DFT results

PBEsol+D3 gives Ag2CdSiS2Se2(110) surface in No. 42 (11.3 Å film) an ionization energy of 5.8 eV.

HSE gives LaNb2O6(110) surface in No. 12 (14.7 Å film) an ionization energy of 4.0 eV.

vdW-DF3-opt2 gives a sheet of CoSBr in C2/m (1 layer) an ionization energy of 5.8 eV.

HSE12+SOC gives ordered Ba0.5Ca1.5Ge(110) surface in No. 26 (4.3 Å film) an ionization energy of 2.2 eV.

HSE predicts that trigonal dilithium hexafluorozirconate(10-10) surface (12.9 Å film) has an ionization energy of 10.4 eV.

r2SCAN+rVV10 gives Ba2CoB2O6(010) surface in No. 12 (7.9 Å film) (remark: not the ground state) an ionization energy of 4.2 eV.

r²SCAN gives Cs5AgBr4(110) surface in No. 139 (7.2 Å film) an ionization energy of 3.7 eV.

BEEF-vdW predicts that an isolated sheet of NiBi2F8 in No. 12 (2 layers) (remark: not the ground state) has an ionization energy of 7.7 eV.